Relaxed structures from a DFT study of Ga on Al's site near the interface of amorphous Al2O3 on amorphous InGaZn4O7

They can include metastable forms and reference structures, such as a clean host or a free molecule. Learned potentials proposed many of the starting structures, and made any amorphous part.

A periodic cell (Al51Ga12In11O155Zn44, charge -1, net moment 1 μB), relaxed in HSE06:
273
Lattice="11 0 0 0 11 0 0 0 25.5228" pbc="T T T"
Al 3.61 1.344 0.021
Zn 3.559 4.384 0.037
Zn 0.55 1.341 0.197
O 5.507 3.892 0.153
O 8.596 7.743 0.231
Al 10.682 4.58 0.325
Zn 2.229 6.975 0.371
Zn 5.083 8.626 0.381
Ga 6.611 0.499 0.509
Zn 10.543 7.906 0.472
O 6.93 9.721 0.636
In 7.561 5.799 0.688
O 3.189 8.84 0.766
Zn 8.606 2.276 1.417
O 2.992 5.606 1.417
O 6.001 7.183 1.411
O 3.955 1.849 1.676
O 10.421 1.535 1.814
O 7.754 3.962 2.048
O 6.857 1.361 2.104
O 10.869 4.463 2.102
O 0.87 7.59 2.093
In 7.732 8.424 2.151
In 5.702 3.193 2.28
Zn 4.458 6.507 2.389
Zn 1.364 5.674 2.581
O 8.615 6.55 2.563
Zn 2.37 8.895 2.622
Zn 10.716 10.886 2.806
Ga 3.058 0.96 3.048
O 9.538 9.336 2.964
O 1.684 10.679 3.027
Zn 0.327 2.782 3.157
O 4.863 4.866 3.324
In 8.919 4.796 3.648
Zn 10.508 7.686 3.559
O 3.799 7.911 3.62
O 6.966 9.578 3.664
O 4.412 0.005 3.829
O 2.175 2.442 3.786
Zn 6.328 0.638 3.861
O 5.54 2.523 4.378
Zn 5.273 8.96 4.447
O 1.948 5.464 4.456
Ga 8.656 10.003 4.619
O 10.194 3.371 4.692
In 3.421 3.854 4.676
O 10.285 0.152 4.788
Zn 5.758 5.724 4.843
O 0.943 8.388 4.862
O 9.946 6.319 5.023
Zn 2.617 7.298 5.087
Zn 1.038 10.337 5.196
O 7.574 5.005 5.294
O 7.685 0.428 5.363
O 6.363 7.376 5.562
Zn 4.286 0.519 5.709
In 0.371 4.826 5.755
O 8.932 8.645 5.836
Zn 9.434 1.576 5.915
Ga 8.14 6.859 5.911
O 4.655 4.648 6.101
O 2.435 0.247 6.195
In 6.456 3.231 6.191
O 5.072 9.759 6.211
In 10.773 7.961 6.6
O 1.841 3.593 6.678
O 3.267 7.726 6.853
Zn 6.638 10.812 6.914
O 5.391 1.467 7.04
Zn 1.526 1.674 7.022
O 8.196 2.458 7.156
Zn 5.339 8.127 7.222
O 0.573 6.182 7.433
Zn 2.824 9.607 7.421
O 0.786 9.485 7.494
O 10.716 1.478 7.601
O 8.716 6.877 7.744
Zn 4.694 5.125 7.983
O 6.261 4.045 8.216
Zn 2.338 6.803 8.248
Zn 9.707 2.872 8.539
Ga 1.984 3.845 8.535
O 5.608 6.767 8.549
O 6.771 9.663 8.458
Zn 4.243 1.195 8.582
Zn 0.055 10.838 8.643
Zn 7.001 2.359 8.802
Zn 7.32 5.632 8.829
O 2.574 2.135 8.925
O 3.852 10.312 8.936
Zn 10.26 5.728 8.95
O 3.13 5.127 9.142
In 8.335 8.512 9.107
O 0.413 4.02 9.437
O 8.802 4.475 9.364
O 9.517 10.12 9.702
O 5.689 1.412 9.947
O 2.392 7.73 9.886
O 8.574 2.044 10.088
Zn 5.712 10.249 10.095
O 10.479 7.115 10.288
O 1.179 10.969 10.267
O 7.551 7.115 10.424
Zn 5.544 7.292 10.405
In 2.857 9.621 10.688
Ga 8.576 0.369 10.818
In 2.151 1.698 10.988
Ga 8.436 3.683 11.109
Ga 1.114 7.259 11.081
Zn 3.485 5.111 11.223
O 4.771 8.855 11.255
Ga 5.417 2.473 11.406
O 6.621 3.889 11.383
Zn 0.412 4.408 11.391
Zn 10.793 9.961 11.388
O 7.177 10.411 11.388
O 3.722 3.19 11.559
Zn 9.001 6.963 11.72
O 3.477 0.32 11.836
O 9.605 4.937 11.863
O 4.955 6.149 11.954
O 1.721 5.769 12.079
O 1.206 8.813 12.056
O 9.798 0.413 12.176
O 0.732 2.659 12.168
O 9.411 8.646 12.671
Zn 6.481 5.306 12.782
O 8.476 2.638 12.909
Zn 4.733 7.856 12.98
Zn 7.755 9.588 13.027
Ga 10.195 1.96 13.115
O 5.632 1.631 13.152
Al 4.112 0.545 13.432
O 8.001 6.239 13.633
Zn 0.033 8.587 13.698
Zn 9.671 5.295 13.806
O 3.016 7.542 13.898
Zn 4.302 3.265 14.046
Al 2.017 6.078 14.036
Ga 7.119 2.425 14.119
O 6.338 8.331 14.113
Zn 1.559 2.708 14.154
O 3.18 1.671 14.3
O 6.184 4.069 14.342
O 2.73 4.44 14.252
O 0.241 6.683 14.259
O 0.183 1.266 14.442
O 10.568 3.766 14.409
O 4.226 9.998 14.351
O 7.218 10.635 14.622
O 1.245 9.645 14.851
Al 7.561 7.321 14.979
Al 2.859 8.932 14.954
Al 5.791 9.765 15.256
Al 0.371 0.015 15.57
O 7.797 1.889 15.776
O 9.016 7.843 15.861
Al 8.127 0.183 15.989
O 4.35 5.69 16.018
O 1.844 6.016 16.017
O 9.719 10.433 15.97
Al 10.772 3.795 16.122
Al 5.894 4.774 16.052
Al 0.213 6.711 16.075
O 4.59 3.245 16.159
Al 2.978 4.427 16.154
O 6.815 6.375 16.241
O 1.5 3.265 16.275
O 5.33 0.168 16.561
O 10.108 5.439 16.605
O 3.176 8.421 16.598
O 6.337 8.899 16.705
O 7.396 4.162 16.97
Al 9.729 8.971 16.968
O 0.908 0.549 17.073
Al 4.84 1.786 17.11
O 0.329 8.198 17.071
O 9.852 2.89 17.244
Al 3.489 6.489 17.398
Al 1.62 2.008 17.54
Al 7.965 2.55 17.52
Al 8.533 5.386 17.532
O 7.733 10.997 17.728
Al 6.402 7.459 17.796
Al 1.919 8.655 17.837
O 3.287 1.536 17.944
O 3.073 4.72 17.941
Al 6.073 10.246 17.979
O 6.169 2.343 18.202
O 5.002 6.568 18.436
O 7.761 6.603 18.573
O 2.405 7.193 18.623
O 9.484 9.433 18.665
O 2.218 10.038 18.84
O 1.09 2.944 18.932
O 8.789 1.898 19.073
Al 10.191 3.083 19.095
O 9.148 4.576 19.086
O 5.975 8.823 19.079
Al 8.935 0.138 19.228
O 5.088 0.138 19.325
Al 3.329 0.343 19.252
Al 2.505 4.187 19.497
Al 5.734 3.093 19.715
O 6.437 4.69 20.045
O 3.941 3.1 20.107
O 1.122 5.298 20.062
Al 8.169 5.626 20.144
Al 5.173 5.926 20.069
O 0.728 8.416 20.135
Al 10.003 8.501 20.053
O 10.668 0.259 20.257
Al 2.018 6.957 20.33
Al 1.173 10.15 20.418
O 9.34 6.988 20.45
O 7.753 10.806 20.542
O 3.554 5.567 20.628
Al 5.033 8.634 20.563
O 2.439 0.422 20.783
Al 6.105 0.338 20.868
O 10.517 3.041 20.93
O 3.306 8.323 20.97
O 5.909 2.066 21.141
O 5.835 7.146 21.178
Al 0.552 4.373 21.417
O 9.518 9.184 21.625
O 5.283 9.98 21.647
Al 10.734 1.441 21.654
Al 4.269 2.624 21.843
O 2.167 3.766 22.026
O 8.362 5.55 22.009
O 1.82 6.636 22.129
Al 9.025 7.298 22.169
Al 8.417 10.494 22.203
O 0.945 10.07 22.346
O 9.218 1.151 22.496
Al 3.268 5.323 22.499
Al 2.34 0.32 22.574
Al 2.973 8.056 22.74
O 3.954 1.142 22.754
O 4.707 4.075 22.808
O 1.059 1.619 22.909
O 10.765 4.823 22.95
O 7.606 7.95 22.936
O 6.835 0.31 22.965
O 4.2 6.805 23.144
Al 5.958 7.214 23.073
Al 8.935 4.593 23.339
O 10.423 7.492 23.261
O 7.544 3.379 23.397
Al 10.636 9.299 23.364
Al 5.053 10.548 23.373
Al 7.885 1.654 23.538
O 3.241 9.842 23.466
Al 0.811 6.353 23.65
Al 1.636 3.264 23.757
O 9.014 10 23.864
Al 6.033 4.226 23.998
O 2.265 5.081 24.072
O 5.689 8.852 24.069
O 6.547 5.884 24.194
O 1.938 7.858 24.208
Ga 7.717 8.897 24.567
O 3.008 2.733 24.743
Al 2.119 9.566 24.993
O 5.037 0.412 25.054
O 0.381 3.16 25.074
O 9.068 4.745 25.114
O 0.304 9.52 25.074
O 7.988 1.45 25.26
O 0.341 6.148 25.411
O 2.165 0.321 25.463

A periodic cell (Al103Ga23In22O310Zn88), relaxed in HSE06:
546
Lattice="11 11 0 -11 11 0 0 0 25.5228" pbc="T T T"
Zn 3.572 4.392 0.029
Al -7.376 12.348 0.034
Al 3.612 12.343 0.032
Zn 3.568 15.383 0.039
Zn 0.56 1.334 0.188
O -2.436 7.759 0.166
Zn 0.555 12.348 0.184
O -5.474 14.906 0.162
O 5.513 14.875 0.165
O -2.397 18.748 0.235
Al -0.308 4.582 0.324
Al -0.308 15.594 0.328
Zn 2.266 17.96 0.335
Zn 2.241 6.972 0.357
Zn -0.48 7.904 0.418
Zn -5.902 8.636 0.364
Zn 5.087 8.633 0.374
Ga -4.35 11.499 0.492
Ga 6.62 11.506 0.51
Zn -0.442 18.917 0.455
O -3.992 9.73 0.563
O 6.933 9.727 0.637
In -3.42 5.825 0.659
In -3.428 16.817 0.675
O -7.793 8.83 0.766
O 3.194 8.839 0.768
O 2.999 5.611 1.419
O -4.984 7.202 1.415
O 6.016 7.186 1.418
Zn -2.377 13.295 1.413
Zn 8.618 13.289 1.409
O 3.003 16.611 1.422
O -7.037 12.865 1.691
O 3.962 12.854 1.689
O -0.565 1.55 1.825
O -0.562 12.558 1.827
O -3.225 3.98 2.055
O -0.125 4.475 2.107
O 0.868 7.599 2.09
In 7.738 8.439 2.14
In -3.248 8.453 2.102
O -4.127 12.362 2.097
O 6.868 12.37 2.11
O -3.224 14.98 2.062
O -0.125 15.483 2.11
O 0.869 18.604 2.102
In -5.278 14.196 2.262
In 5.721 14.201 2.264
Zn 4.462 6.518 2.378
Zn 4.467 17.527 2.376
O -2.339 6.587 2.546
Zn 1.365 5.7 2.566
Zn -8.631 8.901 2.608
Zn 2.364 8.9 2.608
Zn 1.369 16.705 2.567
O -2.349 17.582 2.591
Zn -0.276 10.9 2.8
Zn 10.723 10.896 2.806
O -1.46 9.362 2.942
O -9.315 10.684 3.038
O 1.684 10.685 3.044
Ga -7.942 11.962 3.046
Ga 3.06 11.96 3.049
O -1.466 20.361 2.956
Zn 0.337 2.794 3.152
Zn 0.342 13.801 3.151
O 4.874 4.873 3.31
O 4.877 15.879 3.306
Zn -0.508 7.697 3.535
Zn -0.516 18.691 3.546
In -2.06 4.825 3.634
O -7.203 7.915 3.619
O 3.797 7.913 3.617
O -4.041 9.58 3.628
O 6.955 9.58 3.655
In -2.063 15.815 3.652
O 2.182 2.449 3.791
O -6.594 11.016 3.84
O 4.406 11.016 3.846
O 2.185 13.452 3.791
Zn -4.688 11.643 3.85
Zn 6.312 11.643 3.858
O 1.96 5.463 4.441
Zn -5.709 8.941 4.438
Zn 5.279 8.944 4.447
O -5.446 13.54 4.359
O 5.539 13.546 4.365
O 1.963 16.462 4.443
In 3.439 3.86 4.636
Ga -2.359 10.004 4.587
Ga 8.642 10.007 4.602
In 3.446 14.859 4.633
O -0.787 3.4 4.682
O -0.782 14.398 4.686
Zn -5.242 5.719 4.837
O -0.726 11.155 4.786
O 10.275 11.159 4.792
Zn -5.242 16.713 4.84
O 0.924 8.377 4.861
O 0.92 19.373 4.868
O -1.037 6.304 5.018
O -1.037 17.299 5.04
Zn 2.609 7.313 5.076
Zn 2.61 18.315 5.078
Zn -9.991 10.316 5.218
Zn 1.015 10.322 5.206
O -3.418 5.017 5.279
O -3.421 16.01 5.292
O -3.329 11.416 5.354
O 7.672 11.423 5.364
O -4.651 7.368 5.561
O 6.346 7.364 5.566
In 0.388 4.833 5.734
Zn -6.739 11.471 5.725
Zn 4.261 11.48 5.73
In 0.394 15.832 5.74
O -2.074 8.622 5.771
O -2.075 19.622 5.782
Ga -2.876 6.86 5.905
Zn -1.582 12.531 5.944
Zn 9.419 12.542 5.942
Ga -2.878 17.858 5.913
O -6.361 15.634 6.088
O 4.641 15.643 6.087
O -5.912 9.741 6.197
O 5.078 9.742 6.206
O -8.59 11.227 6.209
O 2.41 11.23 6.208
In -4.553 14.215 6.186
In 6.448 14.222 6.185
In -0.257 7.937 6.592
In -0.259 18.93 6.6
O 1.804 3.587 6.676
O 1.806 14.587 6.682
O 3.245 7.727 6.848
Zn -4.369 10.805 6.912
Zn 6.627 10.803 6.916
O 3.245 18.73 6.85
Zn 1.518 1.664 7.037
O -5.629 12.456 7.023
O 5.375 12.46 7.027
Zn 1.519 12.664 7.042
O -2.813 13.449 7.149
O 8.19 13.464 7.147
Zn -5.675 8.133 7.233
Zn 5.326 8.131 7.237
O 0.56 6.162 7.418
Zn 2.776 9.59 7.449
O 0.565 17.16 7.428
O 0.741 9.473 7.48
Zn -8.23 9.589 7.454
O 0.736 20.475 7.478
O -0.299 1.473 7.604
O -0.299 12.47 7.604
O -2.266 6.91 7.727
O -2.266 17.908 7.734
Zn 4.686 5.117 7.975
Zn 4.686 16.121 7.975
Zn 2.325 6.791 8.24
O -4.743 15.043 8.193
O 6.256 15.048 8.192
Zn 2.329 17.79 8.243
Ga 1.971 3.838 8.531
O -5.399 6.761 8.541
O 5.602 6.756 8.543
O 6.764 9.647 8.453
O -4.233 9.652 8.453
Ga 1.973 14.838 8.536
Zn -1.294 2.864 8.556
Zn -6.763 12.186 8.582
Zn 4.239 12.187 8.585
Zn -1.297 13.859 8.555
Zn 0.043 10.828 8.651
Zn 0.04 21.832 8.651
Zn -3.689 5.633 8.838
Zn -4.003 13.369 8.809
Zn 6.997 13.374 8.807
Zn -3.688 16.63 8.838
O -7.163 10.304 8.927
O 3.838 10.305 8.928
O -8.441 13.124 8.9
O 2.56 13.124 8.903
Zn -0.75 5.726 8.96
Zn -0.748 16.722 8.966
O 3.116 5.125 9.117
In -2.67 8.517 9.136
In 8.33 8.516 9.14
O 3.119 16.125 9.121
O -2.209 15.47 9.35
O 0.398 4.016 9.426
O -2.21 4.474 9.351
O 0.4 15.013 9.431
O -1.492 10.126 9.702
O 9.507 10.127 9.702
O 2.362 7.741 9.861
O -5.314 12.407 9.938
O 5.689 12.41 9.938
O 2.362 18.743 9.862
Zn -5.294 10.245 10.097
Zn 5.705 10.245 10.097
O -2.437 13.044 10.085
O 8.563 13.047 10.083
O -0.54 7.125 10.277
O -9.825 10.966 10.259
O 1.175 10.966 10.26
O -0.54 18.125 10.28
O -3.456 7.098 10.415
Zn -5.466 7.281 10.404
Zn 5.534 7.279 10.405
O -3.457 18.096 10.419
In -8.148 9.615 10.695
In 2.852 9.614 10.694
Ga -2.43 11.373 10.828
Ga 8.569 11.376 10.826
In -8.854 12.692 10.983
In 2.146 12.691 10.985
Ga -2.574 3.682 11.115
Ga 1.099 7.264 11.072
Ga -2.573 14.68 11.116
Ga 1.099 18.264 11.074
Zn 3.475 5.105 11.237
O -6.234 8.847 11.245
O 4.766 8.845 11.245
Zn 3.477 16.105 11.239
Zn 0.408 4.404 11.392
Zn -0.212 9.97 11.404
O -3.82 10.391 11.377
O 7.18 10.392 11.375
Ga -5.594 13.472 11.4
Ga 5.406 13.473 11.4
O -4.391 14.892 11.366
O 6.608 14.893 11.366
Zn 0.409 15.403 11.396
Zn -0.212 20.971 11.405
O -7.295 14.182 11.5
O 3.706 14.181 11.5
Zn -2.011 6.96 11.732
Zn -2.011 17.96 11.735
O -7.519 11.317 11.825
O 3.484 11.316 11.824
O -1.4 4.936 11.852
O -1.399 15.934 11.853
O -6.05 6.146 11.95
O 4.949 6.144 11.95
O 1.204 8.814 12.049
O 1.204 19.815 12.05
O 1.712 5.771 12.057
O 1.714 16.771 12.058
O 0.731 2.659 12.158
O -1.202 11.428 12.174
O 9.797 11.43 12.173
O 0.732 13.657 12.162
O -1.587 8.655 12.656
O -1.587 19.656 12.657
Zn -4.528 5.3 12.788
Zn -4.527 16.3 12.785
O -2.535 2.638 12.897
O -2.534 13.637 12.898
Zn -6.264 7.855 12.984
Zn 4.736 7.854 12.984
Zn -3.248 9.587 13.033
Zn 7.752 9.588 13.032
Ga -0.807 1.976 13.126
O -5.37 12.634 13.139
O 5.63 12.635 13.139
Ga -0.807 12.975 13.128
Al -6.884 11.538 13.425
Al 4.116 11.538 13.424
O -3 6.242 13.62
O -2.999 17.242 13.618
Zn 0.029 8.585 13.7
Zn 0.03 19.584 13.7
Zn -1.332 5.29 13.805
Zn -1.332 16.289 13.805
O 3.013 7.54 13.889
O 3.014 18.54 13.89
Al 2.014 6.077 14.039
Al 2.015 17.076 14.04
O -4.656 8.332 14.11
O 6.345 8.334 14.107
Ga -3.882 13.421 14.12
Ga 7.118 13.421 14.12
Zn -6.689 14.256 14.088
Zn 4.312 14.254 14.091
Zn 1.567 2.7 14.153
O 2.732 4.437 14.237
O 0.231 6.676 14.241
Zn 1.566 13.699 14.156
O 2.734 15.436 14.239
O 0.233 17.675 14.242
O -6.771 9.992 14.346
O 4.229 9.992 14.345
O -7.814 12.667 14.29
O 3.185 12.665 14.289
O -4.813 15.067 14.344
O 6.188 15.067 14.346
O 0.196 1.254 14.427
O -0.452 3.745 14.399
O 0.194 12.255 14.432
O -0.452 14.745 14.401
O -3.782 10.641 14.619
O 7.216 10.644 14.616
O 1.244 9.637 14.848
O 1.245 20.637 14.849
Al -3.433 7.319 14.98
Al -8.14 8.926 14.954
Al 2.859 8.927 14.953
Al -3.434 18.32 14.977
Al -5.206 9.767 15.259
Al 5.794 9.768 15.257
Al -10.627 11.01 15.566
Al 0.371 11.008 15.569
O -3.201 12.89 15.774
O 7.801 12.89 15.773
O -1.966 18.834 15.848
O -1.966 7.835 15.851
O 4.345 5.69 16.014
O 1.829 6.013 15.997
O -1.282 10.428 15.97
O 9.719 10.428 15.964
Al -2.871 11.183 15.991
Al 8.129 11.183 15.988
O 4.348 16.69 16.018
O 1.83 17.01 15.997
Al -0.233 3.786 16.116
Al 0.197 6.714 16.063
Al -0.233 14.785 16.117
Al -5.105 15.779 16.06
Al 5.897 15.777 16.062
Al 0.199 17.712 16.064
Al 2.966 4.439 16.151
O -4.187 6.377 16.236
O -6.407 14.246 16.166
O 4.592 14.245 16.168
Al 2.967 15.439 16.154
O -4.191 17.379 16.231
O 1.498 3.264 16.265
O 1.498 14.264 16.268
O -0.894 5.429 16.592
O -7.819 8.414 16.597
O 3.18 8.415 16.596
O -5.667 11.166 16.561
O 5.331 11.167 16.56
O -0.893 16.428 16.593
O -4.645 8.9 16.704
O 6.357 8.902 16.701
O -3.603 4.161 16.978
Al -1.27 8.968 16.973
O -3.602 15.163 16.977
Al -1.267 19.968 16.966
O 0.33 8.194 17.071
O -10.091 11.55 17.068
O 0.91 11.548 17.069
Al -6.156 12.784 17.116
Al 4.843 12.784 17.12
O 0.332 19.191 17.071
O -1.148 2.887 17.246
O -1.149 13.886 17.248
Al 3.502 6.493 17.405
Al 3.508 17.492 17.409
Al 1.622 2.008 17.535
Al -2.454 5.373 17.541
Al 1.621 13.007 17.538
Al -3.035 13.545 17.525
Al 7.967 13.544 17.525
Al -2.452 16.372 17.541
O -3.263 11.006 17.732
O 7.736 11.006 17.729
Al -4.583 7.458 17.797
Al 6.413 7.458 17.793
Al 1.92 8.652 17.835
Al 1.922 19.65 17.837
O 3.068 4.729 17.935
O -7.711 12.537 17.943
O 3.287 12.537 17.947
O 3.07 15.729 17.938
Al -4.918 10.244 17.979
Al 6.079 10.245 17.977
O -4.829 13.342 18.207
O 6.172 13.341 18.21
O -5.981 6.564 18.441
O 5.015 6.562 18.434
O -3.222 6.6 18.569
O 2.413 7.196 18.627
O -3.226 17.6 18.566
O 2.418 18.193 18.627
O -1.518 9.431 18.672
O -1.51 20.437 18.664
O -8.781 10.037 18.837
O 2.214 10.035 18.841
O 1.095 2.947 18.927
O 1.092 13.946 18.93
Al -0.801 3.081 19.098
O -1.836 4.578 19.094
O -5.012 8.822 19.081
O 5.977 8.822 19.076
O -2.211 12.901 19.084
O 8.796 12.899 19.082
Al -0.804 14.078 19.102
O -1.836 15.578 19.096
Al -2.06 11.141 19.237
Al 8.941 11.14 19.23
Al -7.669 11.341 19.246
O -5.911 11.133 19.322
O 5.087 11.135 19.32
Al 3.326 11.339 19.25
Al 2.51 4.189 19.489
Al 2.508 15.186 19.49
Al -5.259 14.101 19.719
Al 5.74 14.099 19.722
O -4.552 4.693 20.055
O 1.133 5.296 20.07
Al -2.822 5.625 20.149
Al -5.811 5.933 20.08
Al 5.183 5.931 20.073
O 0.725 8.413 20.148
Al -1.001 8.505 20.066
O -7.053 14.109 20.106
O 3.945 14.111 20.109
O -4.552 15.696 20.052
O 1.137 16.295 20.073
Al -2.821 16.631 20.146
O 0.737 19.413 20.14
Al -0.987 19.507 20.053
Al 2.023 6.959 20.333
O -0.332 11.255 20.258
O 10.679 11.254 20.264
Al 2.031 17.956 20.334
Al -9.815 10.147 20.419
Al 1.173 10.148 20.419
O -1.671 6.996 20.467
O 7.757 10.807 20.546
O -1.66 17.999 20.451
O 3.565 5.573 20.633
Al -5.95 8.641 20.57
Al 5.036 8.642 20.564
O -3.243 10.813 20.556
O 3.57 16.579 20.64
O -8.549 11.422 20.783
O 2.44 11.422 20.784
O -0.468 3.037 20.935
Al -4.894 11.346 20.855
Al 6.106 11.342 20.855
O -0.472 14.03 20.941
O -7.678 8.332 20.974
O 3.309 8.33 20.976
O -5.09 13.07 21.142
O 5.906 13.065 21.145
O -5.142 7.154 21.191
O 5.84 7.155 21.182
Al 0.569 4.366 21.422
Al 0.566 15.362 21.422
O -1.487 9.187 21.644
O 5.287 9.99 21.648
O -1.467 20.189 21.632
Al -0.255 1.438 21.658
O -5.695 9.987 21.657
Al -0.256 12.428 21.664
Al -6.733 13.631 21.844
Al 4.262 13.63 21.846
O 2.184 3.761 22.039
O -2.63 5.542 22.021
O 2.182 14.767 22.043
O -2.624 16.559 22.016
O 1.831 6.634 22.135
O 1.836 17.642 22.136
Al -1.974 7.291 22.189
Al -2.592 10.494 22.223
Al 8.422 10.495 22.205
Al -1.968 18.307 22.169
O -10.03 10.062 22.352
O 0.933 10.086 22.351
Al 3.279 5.328 22.501
O -1.764 12.132 22.522
O 9.228 12.151 22.501
Al 3.282 16.334 22.506
Al -8.644 11.32 22.572
Al 2.342 11.322 22.573
Al -8.017 8.069 22.739
Al 2.979 8.06 22.744
O -7.036 12.149 22.765
O 3.954 12.148 22.764
O -6.284 15.08 22.818
O 4.713 15.077 22.82
O 1.068 1.612 22.923
O 7.612 7.957 22.937
O 1.065 12.622 22.927
O -0.218 4.813 22.959
O -3.365 7.921 23.012
O -4.16 11.329 22.991
O 6.845 11.308 22.983
O -0.217 15.823 22.958
Al -5.023 7.21 23.083
Al 5.964 7.223 23.072
O -6.787 6.824 23.16
O 4.207 6.811 23.154
Al -2.048 4.579 23.338
O -0.562 7.491 23.265
Al -2.048 15.602 23.34
O -0.571 18.496 23.269
Al -0.388 9.307 23.36
Al -5.926 10.567 23.379
Al 5.058 10.562 23.372
O -3.441 14.391 23.398
O 7.554 14.373 23.408
Al -0.354 20.305 23.361
O -7.733 9.848 23.481
O 3.24 9.851 23.473
Al 7.897 12.649 23.545
Al -3.1 12.668 23.541
Al 0.819 6.354 23.648
Al 0.818 17.36 23.646
Al 1.647 3.262 23.764
Al 1.642 14.268 23.764
O -2.038 9.946 23.886
O 9.025 10.003 23.87
Al -4.952 15.234 23.996
Al 6.04 15.211 24.005
O 2.275 5.085 24.081
O -5.241 8.867 24.081
O 5.696 8.86 24.07
O 2.281 16.093 24.085
O -4.466 5.872 24.217
O 1.94 7.864 24.211
O -4.445 16.895 24.201
O 1.94 18.873 24.206
Al -3.299 8.887 24.545
Ga 7.721 8.906 24.563
O -7.983 13.734 24.757
O 3.003 13.732 24.763
Al -8.867 9.572 24.997
Al 2.116 9.57 24.993
O 0.392 3.157 25.087
O -1.922 4.739 25.118
O 0.297 9.532 25.069
O -5.948 11.414 25.076
O 5.042 11.418 25.065
O 0.386 14.17 25.086
O -1.923 15.757 25.122
O 0.315 20.537 25.078
O -2.982 12.48 25.264
O 8.005 12.452 25.27
O 0.346 6.151 25.415
O 0.357 17.158 25.416
O -8.817 11.319 25.501
O 2.168 11.317 25.501
